{"formula": "Pt2Cu5Zn", "sg": "Pbam, No. 55", "case": "neutral zinc-on-platinum antisite defect (ZnPt), 32-atom cell", "xc": "HSE12s", "D(E) averaged from about 0.4 eV below to about 0.4 eV above EF [states/eV per atom]": 0.179}
{"formula": "NbPt12Al3", "sg": "P4/mmm, No. 123", "case": "substitutional cadmium impurity at the aluminum site (CdAl) (site 2 of 2), 1 in 6", "xc": "r²SCAN", "D(E) averaged from about 0.4 eV below to about 0.4 eV above EF [states/eV per atom]": 0.485}
{"formula": "U3As4", "sg": "I-43d", "case": "Nb substituting for U, 1 in 12", "xc": "HSE06", "remark": "doubtful: the cells may be in different spin or electronic states, so their differences needn't come from the stated change", "D(E) averaged from about 0.4 eV below to about 0.4 eV above EF [states/eV per atom]": 0.217, "electron spin polarization in an energy window around EF [%]": 79.23, "largest local magnetic moment (spin contribution) [μ_B]": 1.988}
{"formula": "Ba2SnPbRh2Ge4", "sg": "Amm2, No. 38", "xc": "BEEF-vdW", "D(E) averaged from about 0.4 eV below to about 0.4 eV above EF [states/eV per atom]": 0.463, "mixing enthalpy with respect to I4mm BaSnRhGe2 and I4mm BaPbRhGe2 [meV per atom]": -0.802}
{"formula": "L10 VIr", "case": "substitutional copper impurity at the iridium site (Cu_Ir), 1 in 16", "xc": "r²SCAN+D3(BJ)-ATM", "D(E) averaged from about 0.4 eV below to about 0.4 eV above EF [states/eV per atom]": 0.930}
{"formula": "Pt3In2", "sg": "P63/mmc, No. 194", "case": "substitutional antimony impurity at the indium site (SbIn) (site 3 of 3), 1 in 16", "xc": "r²SCAN+rVV10", "D(E) averaged from about 0.4 eV below to about 0.4 eV above EF [states/eV per atom]": 0.236}
{"formula": "Ag5Al2", "sg": "P-1, No. 2", "xc": "HSE06", "D(E) averaged from about 0.4 eV below to about 0.4 eV above EF [states/eV per atom]": 0.241}
{"formula": "TaCo2Al", "sg": "Fm-3m", "case": "Sb substituting for Co, 1 in 16", "xc": "OFR2", "D(E) averaged from about 0.4 eV below to about 0.4 eV above EF [states/eV per atom]": 0.458, "electron spin polarization in an energy window around EF [%]": -7.21, "total spin magnetic moment of the cell [μ_B]": 17.43, "largest local magnetic moment (spin contribution) [μ_B]": 1.199}
{"formula": "Ge7Si4C3", "sg": "Cm, No. 8", "xc": "SOGGA", "D(E) averaged from about 0.4 eV below to about 0.4 eV above EF [states/eV per atom]": 0.116}
{"formula": "LaAl3Ge2", "sg": "P63/mmc, No. 194", "case": "neutral missing germanium atom (VGe), 48-atom cell", "xc": "HSE06", "D(E) averaged from about 0.4 eV below to about 0.4 eV above EF [states/eV per atom]": 0.356}
{"formula": "Fe4Pt3Ni7", "sg": "P4/mmm, No. 123", "xc": "LDA (VWN)", "D(E) averaged from about 0.4 eV below to about 0.4 eV above EF [states/eV per atom]": 1.207, "electron spin polarization in an energy window around EF [%]": -35.88, "largest local magnetic moment (spin contribution) [μ_B]": 2.634}
{"formula": "Nb3V8Ru", "sg": "R3m, No. 160", "case": "substitutional tantalum impurity at the niobium site (Ta_Nb) (next to 3 Nb, 1 Ru and 12 V), 11.1% Ta", "xc": "r²SCAN", "D(E) averaged from about 0.4 eV below to about 0.4 eV above EF [states/eV per atom]": 0.788}
{"formula": "W7Mo5", "sg": "C2/m", "xc": "HSE12s", "D(E) averaged from about 0.4 eV below to about 0.4 eV above EF [states/eV per atom]": 0.387}
{"formula": "WSTe", "sg": "F-43m", "xc": "HSE06", "remark": "doubtful: the cell's symmetry or starting geometry may have kept it from a lower structure", "D(E) averaged from about 0.4 eV below to about 0.4 eV above EF [states/eV per atom]": 0.545}
{"formula": "RhTi2", "sg": "I4/mmm", "case": "potassium-on-titanium substitution, site fraction 1/18", "xc": "r²SCAN", "D(E) averaged from about 0.4 eV below to about 0.4 eV above EF [states/eV per atom]": 0.743}
{"formula": "Mg4La2PtLi", "sg": "Pm", "xc": "HSEsol", "D(E) averaged from about 0.4 eV below to about 0.4 eV above EF [states/eV per atom]": 0.510}
{"formula": "TiNi2Al", "sg": "P63/mmc, No. 194", "case": "substitutional zinc impurity at the aluminum site (ZnAl), 1 in 8", "xc": "LDA", "D(E) averaged from about 0.4 eV below to about 0.4 eV above EF [states/eV per atom]": 0.707}
{"formula": "Zr12C6As2PSe3", "sg": "P-62m", "xc": "LDA", "D(E) averaged from about 0.4 eV below to about 0.4 eV above EF [states/eV per atom]": 0.395}
{"formula": "Sc6P2Te3S", "sg": "P-1", "xc": "SG4", "D(E) averaged from about 0.4 eV below to about 0.4 eV above EF [states/eV per atom]": 0.431}
{"formula": "TiNbGe", "sg": "P-62m, No. 189", "case": "neutral missing niobium atom (VNb), 27-atom cell", "xc": "GGA-PBEsol", "D(E) averaged from about 0.4 eV below to about 0.4 eV above EF [states/eV per atom]": 0.637}
{"formula": "Co2PtPd", "sg": "P4/mmm, No. 123", "case": "substitutional lithium impurity at the palladium site (LiPd), 12.5% Li", "xc": "r²SCAN", "D(E) averaged from about 0.4 eV below to about 0.4 eV above EF [states/eV per atom]": 0.854, "electron spin polarization in an energy window around EF [%]": -66.45, "total spin magnetic moment of the cell [μ_B]": 37.37, "largest local magnetic moment (spin contribution) [μ_B]": 2.123}
{"formula": "Hf10In3Sb3", "sg": "P-62m, No. 189", "xc": "GGA-PBEsol", "D(E) averaged from about 0.4 eV below to about 0.4 eV above EF [states/eV per atom]": 0.636}
{"formula": "SrNiAl2", "sg": "Cmcm, No. 63", "case": "substitutional tin impurity at the aluminum site (SnAl), 1 in 16", "xc": "r²SCAN", "D(E) averaged from about 0.4 eV below to about 0.4 eV above EF [states/eV per atom]": 0.477}
{"formula": "Nb3W3Mo", "sg": "Cm, No. 8", "xc": "HSE06", "D(E) averaged from about 0.4 eV below to about 0.4 eV above EF [states/eV per atom]": 0.523}
{"formula": "SnW2MoS8", "sg": "P-6m2, No. 187", "case": "substitutional arsenic impurity at the sulfur site (AsS) (site 2 of 4), 1 in 24", "xc": "rVV10", "D(E) averaged from about 0.4 eV below to about 0.4 eV above EF [states/eV per atom]": 0.177}
{"formula": "Bi3Se3O", "sg": "P63/m, No. 176", "xc": "HSEsol", "remark": "doubtful", "D(E) averaged from about 0.4 eV below to about 0.4 eV above EF [states/eV per atom]": 0.269}
{"formula": "IrPt4Ni7", "sg": "P-3m1", "case": "Co substituting for Ni (site 1 of 4), 14.3% Co", "xc": "r²SCAN", "D(E) averaged from about 0.4 eV below to about 0.4 eV above EF [states/eV per atom]": 1.014, "electron spin polarization in an energy window around EF [%]": -53.63, "total spin magnetic moment of the cell [μ_B]": 7.844, "largest local magnetic moment (spin contribution) [μ_B]": 2.045}
{"formula": "Ti12Al4C7P", "sg": "P-3m1, No. 164", "case": "middle pair", "xc": "r²SCAN", "D(E) averaged from about 0.4 eV below to about 0.4 eV above EF [states/eV per atom]": 0.344}
{"formula": "Sc6Al2CN", "sg": "I4/mmm, No. 139", "xc": "GGA-PBEsol", "D(E) averaged from about 0.4 eV below to about 0.4 eV above EF [states/eV per atom]": 0.356}
{"formula": "Co2PdNi", "sg": "P3m1, No. 156", "xc": "LAK", "remark": "doubtful: the average over energy may be far from the value at the Fermi level itself, and can even change the other way", "D(E) averaged from about 0.4 eV below to about 0.4 eV above EF [states/eV per atom]": 0.826}
{"formula": "CuGePS", "sg": "R3m, No. 160", "case": "substitutional tin impurity at the germanium site (SnGe), 1 in 13", "xc": "GGA-PBEsol", "D(E) averaged from about 0.4 eV below to about 0.4 eV above EF [states/eV per atom]": 0.126}
{"formula": "Zr3NO", "sg": "R-3, No. 148", "case": "neutral zirconium self-interstitial (Zr_i), 30-atom cell", "xc": "HSE06", "D(E) averaged from about 0.4 eV below to about 0.4 eV above EF [states/eV per atom]": 0.325}